Calculated properties

bare copper(111), reaction HfCp2Me2 → HfC11H13* + CH3* (HfCp2Me2 = bis(cyclopentadienyl)dimethylhafnium) at a full inhibitor layer of acetylacetone (enol) (bound by Hacac → C5H7O2* + ½ H2; 2.7 per nm²), less one molecule per cell,, A = 1.48 nm², P = 10 Pa by transition-state theory on optB88-vdW//r²SCAN+rVV10 (remark: not checked against measurements; a lower path may exist; from a constrained structure, not a true saddle; the inhibitors move aside, over an unknown barrier; the product can fall back, so it assumes a further step that takes 1 s; with estimated vibrations) → log10 of the site-normalised net rate (s⁻¹) at 150 °C, parallel reactions not considered -9.0, log10 of the site-normalised net rate (s⁻¹) at 250 °C, parallel reactions not considered -10.0, log10 of the site-normalised net rate (s⁻¹) at 350 °C, parallel reactions not considered -10.7